We ran GLLB-SC on Si2C3 (space group C2/m) (+1% uniaxial strain along [100]) and found that its electron effective mass m* is 0.59 m₀.
When HfZrSeO5 (space group Pm) (-0.5% uniaxial strain along [010]) is calculated with MVS (remark: doubtful: the differences between the cells may be largely numerical noise or rounding), the electron effective mass m* is 0.59 m₀.
When gamma-magnesium hydride is calculated with DFT-PBEsol, the electron effective mass m* is 0.52 m₀.
We ran r2SCAN+rVV10 on PbTiP2O8 (space group C2/m) (remark: doubtful) and found that its electron effective mass m* is 2.14 m₀.
When GaAl2N3 (space group Imm2) is calculated with LDA+SOC, the electron effective mass m* is 0.37 m₀.
When In4SiO8 (space group C2/m) (at 16 GPa) is calculated with DFT-r2SCAN, the electron effective mass m* is 0.24 m₀.
When ordered In0.25Sc0.75N (space group Imm2) is calculated with DFT (LDA), the electron effective mass m* is 0.59 m₀.
We ran DFT-r2SCAN on Li2CaPbCl6 (space group R3) (-1.5% uniaxial strain along [0001]) and found that its electron effective mass m* is 1.07 m₀.
We ran PBEsol+D3(BJ) on C8H12 (space group C2/c) (at 4 GPa) and found that its electron effective mass m* is 1.11 m₀.
When C4H4Br2 (space group P-1) is calculated with MS-PBEl, the electron effective mass m* is 1.57 m₀.
We ran DFT-PBEsol on Ga2GeS5 (space group Cmcm) and found that its electron effective mass m* is 0.58 m₀.
We ran SG4 on Ba2In3GaO8 (space group P3) and found that its electron effective mass m* is 0.29 m₀.
When Mg2TaN3 (space group C2/c) (+1.5% uniaxial strain along [010]) is calculated with DFT-r2SCAN, the electron effective mass m* is 0.61 m₀.
When LaYO2Te (space group I4mm) is calculated with r2SCAN+rVV10, the electron effective mass m* is 4.55 m₀.
We ran rVV10 on C4H12F4O2Se2Sn2 (space group P-1) (+2.4% uniaxial strain along [100]) and found that its electron effective mass m* is 1.15 m₀.
When WTeO6 (space group P6/mmm) (-1.2% biaxial strain in the (11-20) plane) is calculated with DFT-PBEsol, the electron effective mass m* is 0.26 m₀.